Computed values

1. C$_{16}$H$_{20}$Co$_{3}$N$_{14}$O$_{12}$ (P$\bar{1}$, triclinic): r2SCAN+rVV10 calculated energy band gap 1.3 eV
2. Ni3Co3Te2O16 (Cm): HSE06 hybrid DFT calculated energy band gap 0.3 eV
3. Ca5Cu2Ir2O12 (P1): HSE06 hybrid DFT calculated energy band gap 1.6 eV
4. EuAmV2O8 (I-4m2): HSE06 hybrid DFT calculated energy band gap 1.6 eV
5. RbFeInCl6 (C2): r2SCAN+U+rVV10 calculated energy band gap 3.0 eV
6. SnF$_{2}$ (P4$_{2}$/mnm, tetragonal): HSE06 hybrid DFT calculated energy band gap 3.5 eV
7. CaLaAgTe$_{2}$Se (Cmcm, orthorhombic): HSE06 hybrid DFT calculated energy band gap 1.5 eV
8. C26H22N6 (P-1): HSE06 hybrid DFT calculated energy band gap 2.9 eV
9. La$_{4}$PdIn (F$\bar{4}$3m, cubic): r2SCAN meta-GGA calculated energy band gap 0.0 eV
10. Sr$_{4}$GeBr$_{4}$ (C2/m, monoclinic): HSE06 hybrid DFT calculated energy band gap 0.9 eV
11. Mg$_{2}$Sb (I4/mmm, tetragonal): HSE06 hybrid DFT calculated energy band gap 0.0 eV
12. Cs$_{2}$RhBr$_{5}$ (I4mm, tetragonal): r2SCAN+rVV10 calculated energy band gap 0.9 eV